GGA-PBEsol gives Cs2F6FeNa (space group No. 225) (-1.5% (001) biaxial strain) a calculated band gap of 1.55 eV. LDA predicts that ordered Ta0.5Nb0.5Co2 (space group No. 187) (spin polarisation off) has a calculated band gap of 0.00 eV.